DFT results

## gaseous V(CF3)Cl3
PBE0-D3(BJ) results
dipole moment: 1.45 D
HOMO energy: -8.32 eV
theoretical HOMO-LUMO gap: 3.57 eV
zero-point energy: 46.4 kJ/mol
standard entropy at 298 K: 433 J/(mol K)
harmonic wavenumber of the strongest infrared band: 1146 cm-1

## gaseous GeH3(SiH3), name: (silyl)germane
ωB97M-V without VV10//ωB97X-D3(BJ) results
dipole moment: 0.13 D

## gaseous RuO2(OSi(OH)3)2
ωB97X-D3(BJ) results
dipole moment: 1.35 D

## gaseous Y(iPr-fmd), name: (N,N'-diisopropylformamidinato)yttrium
ωB97M-V without VV10//ωB97X-D3(BJ) results
dipole moment: 3.37 D

## gaseous [Ag(iPr-amd)]2, iPr-amd: N,N'-diisopropylacetamidinato
PBE0-D3(BJ) results
dipole moment: 0.00 D
HOMO energy: -5.21 eV
theoretical HOMO-LUMO gap: 4.94 eV
zero-point energy: 1286.3 kJ/mol
standard entropy at 298 K: 773 J/(mol K)
harmonic wavenumber of the strongest infrared band: 1593 cm-1

## gaseous ZrCl3(StBu), name: (tert-butanethiolato)trichlorozirconium
ωB97M-V without VV10//ωB97X-D3(BJ) results
dipole moment: 3.14 D

## gaseous RhCl(CO)3, name: tricarbonylchlororhodium
ωB97M-V without VV10//ωB97X-D3(BJ) results
dipole moment: 3.50 D

## gaseous Sn(OAc)2, name: bis(acetato)tin
ωB97M-V without VV10//ωB97X-D3(BJ) results
dipole moment: 0.93 D